{"formula": "Au4LiPd2", "sg": "Immm", "xc": "HSE06", "DOS within ~0.4 eV of E_F [states/eV per atom]": 0.251, "ΔH_mix relative to Au4Li3 (Immm) and Au4Pd3 (Immm) [meV/atom]": -22.96}
{"formula": "Ba2O(100) surface", "sg": "P4/nmm", "case": "film 7.6 angstroms in thickness", "xc": "PET-MAD-S 1.6 (machine-learned potential)", "surface energy [J/m^2]": 0.29}
{"formula": "HfFe4Al8", "sg": "I4/mmm", "xc": "PBEsol", "cell parameter a [Å]": 8.491, "lattice parameter c [Å]": 4.922}
{"formula": "Cd4IBr7", "sg": "Pm", "xc": "r2SCAN+D3(BJ)", "V/N [Å³ per atom]": 30.0}
{"formula": "Sr4PbO6", "sg": "R-3c", "xc": "MS2", "remark": "doubtful", "reciprocal of the direction-averaged inverse hole effective mass [m_0]": 2.241}
{"formula": "full-Heusler Ba2AuSb", "xc": "GW (G0W0 from PBEsol)", "calculated minimum vertical band gap [eV]": 1.328}
{"formula": "Tl2MnSnCl6", "sg": "R-3", "case": "(11-20) surface, 7.4 Å film", "xc": "PBEsol", "remark": "not the ground state", "electron affinity χ [eV]": 3.76}
{"formula": "CuF3", "sg": "Im-3", "xc": "PBEsol", "DOS within ~0.4 eV of E_F [states/eV per atom]": 0.441}